* La2SbTe in R3m, no. 160: PET-MAD-S 1.6 (machine-learned potential) B_0 52 GPa